Crystal  Symmetry  Method  Result
Ba7Bi8O24 (barium bismuth oxide)  Pm-3m  r2SCAN  calculated density 7.75 g/cm3; energy relative to the most stable decomposition products 11 meV atom⁻¹; crystal binding energy relative to isolated atoms 4.45 eV per atom; electronic density of states at the Fermi level N(EF) 0.12 per eV per atom
Ag3Au3Ge10P12  R3m  r2SCAN+rVV10  calculated density 6.14 g/cm3; energy relative to the most stable decomposition products 25 meV atom⁻¹; crystal binding energy relative to isolated atoms 3.78 eV per atom